At the LDA level, B4AsP3 in P-43m, cubic shows a HV (empirical estimate) of 23.99 GPa, a longitudinal sound velocity vl (polycrystalline) of 10.13 km/s, an aggregate shear-wave velocity VS of 6.537 km/s and an elastic-constant Debye temperature TD of 938.8 K.